Simulation summary

Y8CAs3Se4 [R-3m]
functional: r2SCAN
nearest neighbours (Y–C): 2.61 Å
nearest neighbours (Y–As): 2.82 Å
nearest neighbours (Y–Se): 2.91 Å

orthorhombic BaThBr₆ [Pmma]
functional: r2SCAN+rVV10 shifted to the HSE06 gap
refractive index at long wavelengths: 2.03
electronic permittivity: 4.12
refractive index at 589 nm: 2.09
birefringence at long wavelengths: 0.058
birefringence at 589 nm: 0.063
Abbe number: 24